First-principles data

triclinic MgAu₈Ga₂ in P1̄ by r2SCAN meta-GGA (remark: doubtful) -> density of states within about 0.4 eV of the Fermi level 0.243 states/eV per atom
3R-tantalum diselenide by rVV10 -> density of states within about 0.4 eV of the Fermi level 0.677 states/eV per atom
hexagonal Co₃Cu in P6̄m2 by DFT (PBEsol) -> density of states within about 0.4 eV of the Fermi level 0.973 states/eV per atom, spin polarisation near the Fermi level -50.26 %, shear modulus (Hill average) 94.17 GPa, Young's modulus (Hill average) 247.1 GPa, elastic constant C11 372.1 GPa, elastic constant C12 189.2 GPa
tetragonal Ca₂Zn₃InGa₄ in P4̄m2 by DFT (PBEsol) (remark: doubtful: it relaxed to a cell whose proportions differ from the given one's by over 8%) -> density of states within about 0.4 eV of the Fermi level 0.304 states/eV per atom
monoclinic ordered Ta₀.₈₇₅Nb₀.₁₂₅C in P2/m, B-on-C substitution (B(C)) (site 4 of 4), 1 of 16 replaced by SG4 -> density of states within about 0.4 eV of the Fermi level 0.315 states/eV per atom
hexagonal RbAmCO₅ in P6₃/mmc, W-on-Am substitution (W(Am)), 1 of 6 replaced by DFT (PBEsol) (remark: doubtful) -> density of states within about 0.4 eV of the Fermi level 0.376 states/eV per atom, spin polarisation near the Fermi level 99.96 %
orthorhombic SrInSn₄ in Immm, neutral Sr-site vacancy (V(Sr)), simulation box of 24 atoms by HSEsol -> density of states within about 0.4 eV of the Fermi level 0.395 states/eV per atom
Co2Zr2TiGe4 in Cm by DFT (PBEsol) -> density of states within about 0.4 eV of the Fermi level 0.644 states/eV per atom, energy of mixing from Co2Ti3Ge4 and Co2Zr3Ge4 in the C2/m structure -9.371 meV/atom
monoclinic WV₂O₅N in Cm, intermediate pair by HSE06 hybrid DFT -> density of states within about 0.4 eV of the Fermi level 0.001 states/eV per atom, net spin moment of the cell 6 μB, largest spin moment on one atom 1.634 μB
trigonal TiTaNbMo₆ in P312 by DFT (PBEsol) -> density of states within about 0.4 eV of the Fermi level 0.703 states/eV per atom, energy of mixing from TiTa2Mo6 and TiNb2Mo6 in the P-31m structure 0.249 meV/atom
tetragonal Mo₁₀B₄AsP in I422 by r2SCAN meta-GGA -> density of states within about 0.4 eV of the Fermi level 0.635 states/eV per atom, shear modulus (Hill average) 123.1 GPa, Young's modulus (Hill average) 322.2 GPa, energy of mixing from Mo5B2P and Mo5B2As in the I4/mcm structure 1.239 meV/atom, Poisson's ratio (Hill average) 0.309, longitudinal speed of sound in a polycrystal 6.975 km/s
monoclinic InGa₃N₂Sb₂ in C2, Sn-on-Sb substitution (Sn(Sb)), dopant: Sn, 25% by r2SCAN meta-GGA -> density of states within about 0.4 eV of the Fermi level 0.215 states/eV per atom
tetragonal Zr₄Ag in I4/mmm, neutral antisite Zr on the Ag sublattice (Zr(Ag)), simulation box of 25 atoms by r2SCAN meta-GGA -> density of states within about 0.4 eV of the Fermi level 1.154 states/eV per atom
TiCo4Cu in F-43m by r2SCAN meta-GGA (remark: doubtful) -> density of states within about 0.4 eV of the Fermi level 0.904 states/eV per atom, spin polarisation near the Fermi level -52.63 %, largest spin moment on one atom 1.759 μB
trigonal HfNiAuAl in P3̄m1, Ta-on-Hf substitution (Ta(Hf)), 1 of 8 replaced by HSE12s -> density of states within about 0.4 eV of the Fermi level 0.348 states/eV per atom
tetragonal MgLa₁₄Bi in P4/mmm, neutral La-site vacancy (V(La)) (site 5 of 5), simulation box of 32 atoms by r2SCAN meta-GGA -> density of states within about 0.4 eV of the Fermi level 1.325 states/eV per atom
Ti3AlC in Pm-3m, As substituting for Al, 14.3% As by DFT (PBEsol) -> density of states within about 0.4 eV of the Fermi level 0.747 states/eV per atom
MgRh2Ga4 in P42/mnm, neutral Mg-on-Rh antisite, 28-atom cell by DFT (PBEsol) -> density of states within about 0.4 eV of the Fermi level 0.352 states/eV per atom
cubic Ti₃MnCr₄ in Im3̄m by optB88-vdW -> density of states within about 0.4 eV of the Fermi level 1.366 states/eV per atom
monoclinic HfNb₃C₂N₂ in Cm, neutral C-site vacancy (V(C)) (next to 2 Hf and 4 Nb), simulation box of 32 atoms by DFT (PBEsol) -> density of states within about 0.4 eV of the Fermi level 0.397 states/eV per atom
Ta in Im-3m, Ni substituting for Ta, 1 in 32 by optB88-vdW (remark: doubtful) -> density of states within about 0.4 eV of the Fermi level 1.244 states/eV per atom
Y2Ir4Ge3Si in P-4m2 by HSE06 hybrid DFT -> density of states within about 0.4 eV of the Fermi level 0.383 states/eV per atom
V3W5 in Im-3m, Ti substituting for W (next to 6 V and 2 W), 1 in 20 by MS0 -> density of states within about 0.4 eV of the Fermi level 0.755 states/eV per atom
monoclinic silicon carbide in Cm, P-on-Si substitution (P(Si)) (site 7 of 7), dopant: P, 14.3% by r2SCAN meta-GGA -> density of states within about 0.4 eV of the Fermi level 0.074 states/eV per atom